According to r²SCAN+U, Cu2NiTcO4 [P-1] has a bulk modulus K of 149 GPa. According to DFT (r2SCAN), Be4TeSe3 [No. 31] has a bulk modulus K of 73 GPa. At the DFT (r2SCAN) level, Ti2Sb2O [No. 139] shows a bulk modulus K of 44 GPa. According to r²SCAN+rVV10, KBeAs [P63/mmc] has a bulk modulus K of 44 GPa. At the r²SCAN+rVV10 level, tetragonal Zn2BaAs2 shows a bulk modulus K of 58 GPa. According to DFT (r2SCAN), Zr3Ti2Si3 [Fmm2] has a bulk modulus K of 132 GPa. At the DFT (r2SCAN) level, WTa [No. 227] shows a bulk modulus K of 259 GPa. At the DFT (r2SCAN) level, Ca8Au3Si12 [P2] shows a bulk modulus K of 70 GPa. At the DFT (r2SCAN) level, GaIn2As3 [No. 44] shows a bulk modulus K of 62 GPa. According to DFT (r2SCAN), Au3Zr6C4 [No. 194] has a bulk modulus K of 166 GPa. At the DFT (r2SCAN) level, Ti5C3O2 [No. 12] shows a bulk modulus K of 245 GPa. According to DFT (r2SCAN), SmTa3O9 [Pmc21] has a bulk modulus K of 136 GPa. According to DFT (r2SCAN), SnAl8O14 [No. 12] has a bulk modulus K of 179 GPa. According to DFT (r2SCAN), Cs2NaGdHF5 [P3m1] has a bulk modulus K of 33 GPa. At the DFT (r2SCAN) level, HfBa3O5 [No. 130] shows a bulk modulus K of 36 GPa. According to r²SCAN+rVV10, GaLa4Te3 [No. 221] has a bulk modulus K of 59 GPa. According to r²SCAN+rVV10, MgReCN [P63mc] has a bulk modulus K of 265 GPa. At the DFT (r2SCAN) level, Zn5O4F2 [No. 8] shows a bulk modulus K of 69 GPa. According to DFT (r2SCAN), AlLaB4 [No. 55] has a bulk modulus K of 164 GPa. According to DFT (r2SCAN), Cs4Rb8Cu12SbO32As7 [No. 160] has a bulk modulus K of 25 GPa. According to r²SCAN+rVV10, Zn3Na6Si3Se8S4 [No. 121] has a bulk modulus K of 36 GPa. According to r²SCAN+rVV10, W5Sc2O2 [No. 139] has a bulk modulus K of 260 GPa. According to DFT (r2SCAN), Rh9Cu6NaO18 [No. 12] has a bulk modulus K of 89 GPa. At the DFT (r2SCAN) level, Ta2Te2O11 [No. 62] shows a bulk modulus K of 119 GPa.